First-principles data

SCAN0 gives antiferroelectric CNNa in Pmmn a calculated band-gap energy of 7.93 eV.
r2SCAN+SOC gives the $\mathrm{Lu_{Y}}$ defect (6-fold site) in rhombohedral CP$_3$Se$_3$Y$_8$ in R-3m (1 of 16 replaced) a density of states N(E) averaged over approximately E$_F$ ± 0.4 eV of 0.454 states/eV per atom.
r2SCAN+D3(BJ) predicts that triclinic STe$_5$ in P1 has a cell volume per atom of 32.9 Å3/atom.
DFT-PBEsol gives tetragonal CuSb$_2$Yb in P4/nmm a cell volume per atom of 21.7 Å3/atom.
HISS gives a (101)-oriented surface of tetragonal NbSbSi in P4/nmm (9.9 Å slab) a calculated band-gap energy of 0.00 eV.
HSE06+D3(BJ) gives a neutral O vacancy (5-fold site) in C2BiO3 in C2/m (36-atom cell, from the pure elements) (remark: doubtful: it includes the strain energy of another functional's geometry) an E$_{form}$ of 3.75 eV.
DFT-r2SCAN predicts that Cd substituting for In (next to 4 Ag, 2 Au and 3 In) in Au3Ag4In5 in Cm (1 in 15) has a density of states N(E) averaged over approximately E$_F$ ± 0.4 eV of 0.263 states/eV per atom.
DFT-r2SCAN gives tetragonal Hf$_4$MoSi$_4$Ti in P4/m a density of states N(E) averaged over approximately E$_F$ ± 0.4 eV of 0.479 states/eV per atom and an E$_{mix}$ (ref. Hf$_5$MoSi$_4$ and Ti$_5$MoSi$_4$, both P4/m) of -17.59 meV/atom.
DFT-HSE06 gives triclinic CsLaSTe in P1 an average bond length from Te to its 3 closest atoms of 3.260 Å.
HSE12 gives a (100)-oriented surface of orthorhombic ordered PbSe$_{0.5}$Te$_{0.5}$ in Pmmn (4.4 Å slab) an EA of 3.20 eV.
PBEsol+DMFT gives PbMn2Cl6 in P-31m a largest local d moment surviving at long times in the paramagnet of 4.871 Bohr magnetons and a largest instantaneous d-shell moment m$_{inst}$ of 4.883 Bohr magnetons.
DFT-HSE06 predicts that a (100)-oriented surface of orthorhombic CuKO$_2$ in Cmcm (8.9 Å slab) has a calculated band-gap energy of 2.49 eV.
DFT-r2SCAN predicts that a (100)-oriented surface of monoclinic Ga$_2$La$_5$ in C2/c (8.0 Å slab) has a work function Φ of 2.56 eV.
r2SCAN+rVV10 predicts that the neutral $\mathrm{V_{Ta}}$ defect (next to 8 Fe) in tetragonal CrFe$_3$Ta$_4$ in P4/mmm (pure-element reservoirs, 32-atom supercell) has an E$_{form}$ of 4.09 eV.
GAM gives a (001)-oriented surface of monoclinic AuV$_2$ in C2/m (5.9 Å slab) a density of states N(E) averaged over approximately E$_F$ ± 0.2 eV of 0.962 states/eV per atom.
DFT-r2SCAN predicts that the neutral $\mathrm{Zn_{Te}}$ defect (site 8 of 10) in triclinic ordered Mg$_{0.1}$Cd$_{0.1}$Zn$_{0.8}$Te in P1 (pure-element reservoirs, 40-atom supercell) (remark: doubtful) has an E$_{form}$ of 3.63 eV.
HSE06+D3(BJ) gives the neutral $\mathrm{V_{S}}$ defect (site 4 of 5) in trigonal Mo$_3$S$_5$Se$_3$Sn in P3m1 (pure-element reservoirs, 36-atom supercell) (remark: doubtful: it includes the strain energy of another functional's geometry) an E$_{form}$ of -0.44 eV.
HSEsol predicts that a (100)-oriented surface of tetragonal AgAuBaMg$_2$ in I4mm (4.5 Å slab) has a calculated band-gap energy of 0.00 eV.
rev-vdW-DF2 predicts that a 2D sheet of hexagonal MoSeTe in P6$_3$mc (1 ML) (remark: doubtful) has an EA of 3.66 eV.
r2SCAN+D3(BJ)+SOC predicts that cubic GePtSr in P2$_1$3 has a density of states N(E) averaged over approximately E$_F$ ± 0.4 eV of 0.241 states/eV per atom.
r2SCAN+D3(BJ) gives SiBiTe3 in R-3 an electron band mass of 0.15 m_0.
vdW-DF3-opt1 predicts that a (10-10)-oriented surface of rhombohedral Al$_2$Au$_4$CuMg in R-3m (6.4 Å slab) (remark: doubtful: it includes the strain energy of another functional's geometry) has a specific surface energy of 1.18 J/m^2.
BEEF-vdW gives the (010) surface of CuIn3 in P21/m (15.8 Å film) a work function Φ of 4.23 eV.
DFT-r2SCAN gives the (100) surface of CoPt3Ni2 in C2/m (12.9 Å film) a net spin moment of 0.82 μB/atom.